1. monoclinic HfO2 (space group P21/c), Mg on Hf's site next to W on Hf's site, charge -1, spin 1/2, about C1 symmetry, nucleus: O with 1 W at 1.96 Å, 1 Hf at 2.03 Å and 1 Mg at 2.04 Å, 1.96 Å from the atom with the most spin: PBEsol on HSE06 geometries isotropic ¹⁷O hyperfine coupling a 0.15 MHz, axial ¹⁷O hyperfine coupling b (A∥ = a + 2b) -5.23 MHz, quadrupole coupling eQVzz/h of ¹⁷O -2.60 MHz, net spin on the atom (in its Voronoi cell) 0.042 electrons
2. InAs(110) surface, no adsorbates or surface termination groups, reaction NH3 → NH2* + H* (dissociative adsorption), periodic surface cell, 1.57 nm²: RPBE//r2SCAN+rVV10 (remark: r2SCAN+rVV10 missed its lab check on barriers) activation barrier (from the adsorbed state) 2.03 eV, transition-state energy (relative to the separated reactants) 1.41 eV, reverse barrier 0.39 eV
3. 4H-SiC(000-1), with one H on each top C atom, after adsorbing 2.0 O per nm², reaction O(g) → O(surface), 0.98 nm² cell: HSE06//r2SCAN+rVV10 (remark: r2SCAN+rVV10 missed its lab check on metals; a rebuilt layer, which a real surface needn't reach; on the hexagonally stacked one of this polytype's two terraces) mean reaction energy (from zero up to this coverage) -4.68 eV
4. tetragonal SrTiO3(001) with a SrO top layer, initially bare, after 9.9 HCl per nm² are adsorbed, removal of one surface atom as H2O(g), 1.21 nm^2 surface supercell: r2SCAN+rVV10 (remark: not checked against measurements; a rebuilt layer, which a real surface needn't reach; an upper bound) removal energy (at the easiest site found, with any ligands taken from the surface) 1.45 eV
5. homogeneous gas reaction in which In(CH3)3 and SiCl(CH3)3 swap ligands to yield In(CH3)2Cl and Si(CH3)4: r2SCAN-D4//ωB97X-D3(BJ) (remark: not checked against measurements) reaction enthalpy at 298 K -54.0 kJ/mol
6. amorphous In-Ga oxide (In:Ga = 1:1), 108 O atoms, defect-free, quenched sample 5: r2SCAN meta-GGA (remark: not checked against measurements; a learned potential made the glass) mean initial-state O 1s binding-energy shift (of the 11 bonded to 3 Ga, relative to the mean of all) 0.34 eV, mean initial-state O 1s binding-energy shift (of the 30 bonded to 2 In and 1 Ga, relative to the mean of all) -0.18 eV, mean initial-state O 1s binding-energy shift (of the 9 bonded to 2 In and 2 Ga, relative to the mean of all) 0.26 eV, mean initial-state O 1s binding-energy shift (of the 14 bonded to 3 In, relative to the mean of all) -0.40 eV, mean initial-state O 1s binding-energy shift (of the 8 bonded to 3 In and 1 Ga, relative to the mean of all) 0.03 eV, mean initial-state O 1s binding-energy shift (of the 4 bonded to 4 In, relative to the mean of all) -0.06 eV
7. alpha-Al2O3, C_Al–C_O center, charge 0, spin 1/2, about C1 symmetry, nucleus: Al with 5 O at 1.84 to 2.00 Å and 1 C at 2.06 Å, 2.06 Å from the atom with the most spin: PBEsol on HSE06 geometries (remark: the isotropic part lacks core polarization) isotropic ²⁷Al hyperfine coupling a 56.6 MHz, axial ²⁷Al hyperfine coupling b (A∥ = a + 2b) 8.18 MHz
8. H-transfer step from adsorbed CH2CCHCCH to the Ir(100) surface, CH2CCHCCH* → CHCCHCCH* + H*: rev-vdW-DF2 (remark: this method missed its lab check) activation barrier from the adsorbed reactant 0.63 eV, energy of the transition state relative to the gas-phase reactant -5.18 eV
9. NH2-, OH- and NH-terminated amorphous Si2N2O (1.7, 3.4 and 3.4 per nm², respectively), surface N atom (bonded to 2 H and Si, and to Hf of the adsorbate; donating an H bond to O; 0.5 Å below the adsorbate-free surface's top heavy atom; one of 2 alike) beside intact adsorbed HfF4, adsorption density 0.85 nm⁻²: PBEsol ΔSCF on r2SCAN+rVV10 geometries (remark: its lab check passed, but had no case like this; one small patch, and a learned potential made the glass; the surface is metastable, as it has a lower form) core-level N 1s binding energy (from the vacuum level of the adsorbate-free surface, calibrated to one measured line) 404.14 eV, core-level N 1s binding-energy shift (relative to the substrate's own line) 1.85 eV
10. the reaction MoO2I2* → MoOI2* + O* on Mo(321) precovered with 7.2 CO per nm², 1.11 nm² cell: rev-vdW-DF2 (remark: this method missed its lab check on clean surfaces' barriers; the layer rearranges into a higher form than its reference, and a lower one may exist; it may split as it lands; the saddle has no imaginary mode on a rigid slab; the surface itself rearranges) activation barrier from the adsorbed reactant 0.27 eV
11. perovskite CaTiO3 with 2 Ca replaced by Na and 2 Ti by Nb in a supercell of 8 formula units, one SQS supercell relaxed to zero stress, P1 symmetry, pseudocubic a ≤ b ≤ c: DFT (PBEsol) (remark: the same calculation in r2SCAN+rVV10 missed its lab check; the perovskite cell's tilts and polarity may come from its cation order; the cell is polar, so this may be a frozen ferroelectric's response) soft-mode frequency along a 74 cm-1, soft-mode frequency along b 88 cm-1, soft-mode frequency along c 92 cm-1, soft-mode share of the ionic permittivity along a 0.46, soft-mode share of the ionic permittivity along b 0.18, soft-mode share of the ionic permittivity along c 0.14
12. the aqueous cleavage of the Si-N bond of SiF3-NHBH2 (a cluster model of SiBN) by acid hydrolysis with H3O⁺, 3 further explicit waters, etchant at 1 mol/L, associative path: DLPNO-CCSD(T)/CBS//B3LYP-D4 plus ωB97M-V/SMD solvation (remark: this method missed its lab check; probably too high, as the hydronium must stay beside the bond) Gibbs energy of the reactant complex relative to the separated reactants (25 °C) 37.7 kJ/mol, Gibbs energy of the first transition state relative to the separated reactants (Si-O forms, 25 °C) 61.2 kJ/mol, Gibbs energy of the first intermediate relative to the separated reactants (adduct, 25 °C) 60.0 kJ/mol, Gibbs energy of the second transition state relative to the separated reactants (Si-O forms, 25 °C) 96.8 kJ/mol, Gibbs energy of the second intermediate relative to the separated reactants (adduct, 25 °C) 84.2 kJ/mol, Gibbs energy of the third transition state relative to the separated reactants (H transfer, 25 °C) 89.3 kJ/mol
13. SiHI2 adsorbed on Si-terminated PtSi(011) (axes b < a < c) precovered with 6.3 I per nm², 1.58 nm² cell: rev-vdW-DF2 net Bader charge on the adsorbate -0.05 e, work function change on adsorption 0.06 eV, highest harmonic wavenumber of the adsorbate 2164 cm-1
14. amorphous In-Ga-Zn oxide (In:Ga:Zn = 4:1:1), O atom (bonded to 2 In, 1 Ga and 1 Zn; 2.82 Å from the defect) at interstitial H (charge -1; as a hydroxyl; nearest metals In at 2.6 Å, In at 2.7 Å, In at 2.8 Å, Zn at 3.2 Å and In at 3.2 Å): HSE06 on r2SCAN geometries (remark: such values missed their lab check; a learned potential made the glass; it may ionize in a larger cell; metals trap two of the electrons, and in HSE06 such forms are almost never as stable as charge +1) quadrupole coupling C_Q of ¹⁷O 2.78 MHz
15. zinc-blende SiGe (space group F-43m), Sb on Si's site next to interstitial F, an ordered alloy, charge 0, Cs symmetry, local vibrational mode: the 3rd highest of 5 found about its light atoms, in a phonon gap: r2SCAN meta-GGA (remark: its lab check passed, but had no case like this; the defect has a further local mode, which wasn't calculated) isotope shift of the harmonic wavenumber (³⁰Si in place of ²⁸Si at a Si 1.84 Å from the defect's F) -1.0 cm-1
16. amorphous InGaZnO4 quenched at 270 K/ps, O atom (bonded to 1 In and 2 Ga; 3.73 Å from the defect) at an O vacancy (charge +2; the missing O was bonded to 1 In and 2 Ga; nearest metals Ga at 2.0 Å, In at 2.1 Å, In at 2.8 Å, Ga at 3.0 Å and Ga at 3.1 Å): r2SCAN meta-GGA (remark: such values missed their lab check; a learned potential made the glass) quadrupole coupling C_Q of ¹⁷O 6.35 MHz, field-gradient asymmetry η 0.52
17. intermediate of the aqueous SiF3-OSiH3 + OH⁻ reaction (Si–O cleavage, SiO2 cluster model), no further explicit waters, etchant at 1 mol/L, associative path; at this point: adduct: B3LYP-D4/C-PCM Si-O distance (bond to the leaving group) 1.664 Å
18. gaseous LaCl(OtBu), name: (tert-butoxo)chlorolanthanum: ωB97M-V//ωB97X-D3(BJ) (remark: not checked against measurements) adiabatic electron affinity 0.95 eV
19. Zn/Ge co-doped rocksalt GaN with 25% Zn and 25% Ge on the cation sites, zero pressure, one Ga24Zn12Ge12N48 SQS: r2SCAN meta-GGA (remark: not checked against measurements) lattice constant a 4.239 Å
20. homogeneous gas reaction in which SnH2(CH3)2 and SiH4 swap ligands to yield SnH3(CH3) and SiH3CH3: ωB97X-D3(BJ) Sn-C distance (reacting bond in the first reactant) 2.13 Å, Sn-C Mayer bond order (reacting bond in the first reactant) 1.03, Hirshfeld charge on the Sn in the first reactant 0.43 e, Si-H distance (reacting bond in the second reactant) 1.48 Å, Si-H Mayer bond order (reacting bond in the second reactant) 0.96, Hirshfeld charge on the Si in the second reactant 0.29 e
21. an As vacancy with added N near the interface of Al2O3 on Ga-terminated GaAs(001), 1.7 Å into the GaAs from interface 1, the upper cation-terminated (001) face of GaAs against Al2O3: r2SCAN meta-GGA (remark: one site in one model; the defect moves or rebonds away from this site; includes a wider rearrangement of the stack; a lower state of another sort isn't counted; not checked against measurements) binding energy (positive if bound) relative to a free N atom (Fermi level at the VBM of GaAs) 5.19 eV, binding energy (positive if bound) relative to a free N atom (Fermi level at mid-gap of GaAs) 5.62 eV
22. the gas-phase dissociative ionization e⁻ + SeMe(NEt2) → SeMe⁺ + NEt2 + 2 e⁻: ωB97M-V//ωB97X-D3(BJ) (remark: not checked against measurements) thermochemical threshold energy at 0 K 10.80 eV
23. ZrO2 (polar orthorhombic, No. 29) doped with Ge and Ti on 6.25% and 6.25% of the cation sites respectively, mechanically free, single Zr28Ge2Ti2O64 SQS, monodomain, long axis as 1, polarization as 3, sign of P taken from the fluorite reference: DFT-LDA (remark: not checked against measurements) piezoelectric constant e33 -2.52 C/m², piezoelectric constant e31 -2.55 C/m², piezoelectric constant e32 -2.65 C/m², piezoelectric constant e15 -0.31 C/m², piezoelectric constant e24 1.08 C/m²
24. short-circuited TiN(111)/HfO2(001)/TiN(111) capacitor with a polar Pca2_1 film and Ti-terminated electrodes, 8 cation planes thick, rock-salt TiN strained to fit the film, abrupt single-domain model, polarization counted from cubic fluorite, with 1/2 F added for each outermost cation at its top interface, at the top electrode: LDA on r2SCAN+rVV10 geometries (remark: the same calculation in r2SCAN+rVV10 missed its lab check; includes any change in the interface's bonding) change in the electron barrier on polarization switching (pointing away from the electrode minus toward it) 0.45 eV